Simulation summary

When a Ga atom (neighbours O at 1.81, 1.84 and 1.88 Å; H at 1.59 Å; nearest metal Ga at 2.81 Å; 1.59 Å from the defect) at interstitial H (charge -1; as H on metal; nearest metals Ga at 1.6 Å, Ga at 2.1 Å, Zn at 3.3 Å, In at 3.3 Å and Ga at 3.3 Å) in amorphous form of InGaZnO$_{4}$ is calculated with HSE06 ΔSCF on r2SCAN geometries (remark: not checked against measurements; a learned potential made the glass; usually not the lowest form at this charge; without the cell's charged background, about 0.2 eV higher per unit of positive charge), the core-level Ga 2p binding-energy shift (relative to its element's mean in the defect-free film) is -0.43 eV.
We ran harmonic transition-state theory on rev-vdW-DF2 on H scission step SiH$_{2}$OC(CF$_{3}$)(CHC(CF$_{3}$)(O))* → SiHOC(CF$_{3}$)(CHC(CF$_{3}$)(O))* + H* on the (0001) facet of Ru (remark: this method missed its lab check on barriers) and found that its log10 of the backward rate constant in s⁻¹ (300 °C, per site at unit coverages) is 12.3.
When the fluorine–phosphorus complex (F$_{\mathrm{i}}$–P$_{\mathrm{Si}}$) in low quartz (SiO$_{2}$) (charge +1, spin 1/2, about C1 symmetry, nucleus: O with 2 Si at 1.60 to 1.61 Å, 2.58 Å from the atom with the most spin) is calculated with DFT-HSE06 (remark: HSE06, which gave the structure, may spread the hole too far), the net p spin on the atom (in its PAW sphere) is 0.026 electrons.
When the hydrogen–nitrogen complex (H$_{\mathrm{i}}$–N$_{\mathrm{O}}$) in tetragonal HfSiO$_{4}$ (I4$_{1}$/amd, No. 141) (charge -1, spin 1/2, about C1 symmetry, nucleus: Hf with 8 O at 2.18 to 2.31 Å, with the most spin) is calculated with DD-PBE0 on HSE06 geometries (remark: this charge is never the stable one), the net spin on the atom (in its Voronoi cell) is 0.655 electrons.
We ran ωB97M-V//ωB97X-D3(BJ) on the reaction SiHBrI$_{2}$⁺(g, rearranged) → SiHI$_{2}$(g) + Br⁺(g) (remark: not checked against measurements) and found that its dissociation energy at 0 K is 6.11 eV.
We ran transition-state theory on rev-vdW-DF2//r2SCAN+rVV10 on the reaction N-H* + GeCl4 → N-GeCl3* + HCl on a-Si$_{3}$N$_{4}$ with 4.3 NH$_{2}$/nm² and 4.3 NH/nm² (at a gas pressure of 10 Pa, in a 1.16 nm² simulation cell) (remark: this method missed its lab check on sticking probabilities; includes a surface proton's move; its edge-sharing tetrahedra may be unusually reactive; one patch of a glass that a learned potential made; the slab has a lower form) and found that its Arrhenius activation energy of the reaction from the adsorbed state (250 °C) is 0.70 eV and its log10 of the rate constant of the reaction from the adsorbed state in s⁻¹ (250 °C) is 5.4.
We ran binary-encounter-Bethe (BEB) theory on Hartree-Fock orbitals with an ωB97M-V threshold on gaseous TeS (name: tellurium monosulfide) (remark: not checked against measurements) and found that its electron-impact ionization rate coefficient (Maxwellian electrons, kT = 2 eV) is 6.5e-16 m³/s, its electron-impact ionization rate coefficient (Maxwellian electrons, kT = 3 eV) is 4.2e-15 m³/s, its electron-impact ionization rate coefficient (Maxwellian electrons, kT = 5 eV) is 2.1e-14 m³/s and its electron-impact ionization rate coefficient (Maxwellian electrons, kT = 10 eV) is 8.6e-14 m³/s.
When the cyclic surface species cyclo[CH(SiH$_{2}$)CHCHCHCH] on the mixed cobalt/silicon-terminated CoSi(100) face is calculated with rev-vdW-DF2, the shortest bond from adsorbate Si to surface Co is 2.27 Å, the shortest bond from adsorbate Si to surface Si is 2.68 Å, the shortest bond from adsorbate H to surface Co is 1.57 Å, the shortest bond from adsorbate C to surface Co is 2.02 Å, the shortest bond from adsorbate C to surface Si is 1.95 Å and the longest Si-H bond length within the adsorbate is 1.77 Å.
When a free-standing (0001) film of 3 cation layers cut from wurtzite (P63mc) AlN (2×2 cell, with 3 × (F⁻ added on the positive face and H⁺ added on the negative face) per 33 Å² cell) is calculated with LDA on r2SCAN+rVV10 geometries (remark: not checked against measurements), the surface energy (mean of both faces, relative to the crystal and free HF at 0 K) is -0.12 J/m² and the energy relative to the bulk wurtzite (P63mc) phase and free HF at 0 K is -41.5 meV per cation.
We ran DFT-r2SCAN on the bcc Mo(110)/H (12.5 atoms/nm²)/bcc Mo(110) interface (layers listed bottom to top, close-packed directions aligned) (remark: an idealized interface) and found that its mean Bader charge of the interlayer's H atoms is -0.44 e and its shortest H-Mo distance is 1.83 Å.
We ran detailed balance with unit sticking on r2SCAN+rVV10//rev-vdW-DF2 on Al(CH$_{2}$CHCH$_{2}$)(C$_{2}$H$_{5}$)$_{2}$ adsorbed on the Al/Rh termination of RhAl(110) (remark: the same calculation in rev-vdW-DF2 missed its lab check on binding energies) and found that its log10 of the desorption rate constant in s⁻¹ (200 °C) is -8.3, its log10 of the desorption rate constant in s⁻¹ (300 °C) is -3.5 and its log10 of the desorption rate constant in s⁻¹ (400 °C) is -0.1.
We ran PBE0-D3(BJ)//ωB97X-D3(BJ) on the gas-phase dissociative ionization e⁻ + CH2(SiMe3)2 → (CH3)2SiCH2Si(CH3)3 + CH3⁺ + 2 e⁻ (parent molecule: bis(trimethylsilyl)methane) (remark: not checked against measurements) and found that its thermochemical threshold energy at 0 K is 13.75 eV.
When the gas-phase reaction [Ti(OH)4]2 → 2 Ti(OH)4 is calculated with a collision-limit estimate on ωB97M-V//PBE0-D3(BJ) (remark: not checked against measurements), the log10 of an upper bound on the high-pressure rate constant in s⁻¹ (200 °C) is 10.3, the log10 of an upper bound on the high-pressure rate constant in s⁻¹ (300 °C) is 12.0 and the log10 of an upper bound on the high-pressure rate constant in s⁻¹ (400 °C) is 13.1.
When an unsupported 6-cation-layer Hf$_{0.5}$Zr$_{0.5}$O$_{2}$ (001) slab cleaved from the monoclinic P21/c phase (layer-by-layer Hf/Zr alternation, 2 O-to-NH substitution(s) per surface in a 27 Å² cell) is calculated with r2SCAN+rVV10 (remark: not checked against measurements; sensitive to the arrangement of H; the k-mesh can miss a band edge), the electron affinity (from the bulk band edge, face with the higher vacuum level) is 1.90 eV and the electron affinity (from the bulk band edge, face with the lower vacuum level) is 1.49 eV.
We ran rev-vdW-DF2//r2SCAN+rVV10 on the reaction O-H* + O-WCl4* → (O)2WCl3* + HCl (later ligand exchange; following O-H* + WCl5 → O-WCl4* + HCl; the grafted W is bonded to one O of the surface) on hydroxylated alpha-Al$_{2}$O$_{3}$ (0001) surface with 15.3 bridging OH groups per square nanometre (1.37 nm² supercell) (remark: r2SCAN+rVV10 missed its lab check on barriers) and found that its activation barrier is 0.57 eV and its reverse barrier (from the adsorbed products) is 0.51 eV.
When the gas-phase ion-pair formation e⁻ + GeMe3(SiCl3) → GeMe3⁺ + SiCl3⁻ + e⁻ is calculated with r2SCAN-D4//ωB97X-D3(BJ) (remark: not checked against measurements), the thermochemical threshold energy at 0 K is 6.79 eV.